DFT results

formula, space group, system, functional, remark, surface formation energy [J m⁻²]
HfWS4, P21, "(100) surface, 11.3 Å film", r2SCAN, doubtful: it includes the strain energy of another functional's geometry, 0.6
CoIn2(100) surface, "Fddd, orthorhombic", thickness t = 5.2 Å, r2SCAN, -, 0.7
TiRh6Al5(010) surface, "Cmmm, orthorhombic", thickness t = 19.0 Å, PBEsol, -, 1.9
Ta3V3Rh2(10-10) surface, "R32, rhombohedral", thickness t = 10.0 Å, r2SCAN, -, 3.0
Hf6PdGa2(10-10) surface, "P-62m, hexagonal", thickness t = 13.5 Å, r2SCAN, -, 2.1
Ca2MgPAs, Cmc21, "(010) surface, 7.9 Å film", r2SCAN+rVV10, -, 1.1
AgCu2AuSn2(010) surface, "Cmcm, orthorhombic", thickness t = 12.6 Å, r2SCAN+SOC, doubtful: it includes the strain energy of another functional's geometry, 0.6
InAlTe3(001) surface, "P21/c, monoclinic", thickness t = 11.1 Å, mBEEF, doubtful: it includes the strain energy of another functional's geometry, 0.3
Zr3Ni(100) surface, "Cmcm, orthorhombic", thickness t = 8.0 Å, r2SCAN, -, 1.9
Sc2RuZn2(101) surface, "I4/mmm, tetragonal", thickness t = 12.6 Å, MACE-MPA-0 (machine-learned potential), -, 1.5
Mg3N2 (magnesium nitride), "P63/mmc, hexagonal", "(10-10) surface, thickness t = 12.0 Å", HSE12, doubtful: it includes the strain energy of another functional's geometry, 1.4
Rh3NiB2(100) surface, "C2/m, monoclinic", thickness t = 5.5 Å, r2SCAN, -, 2.4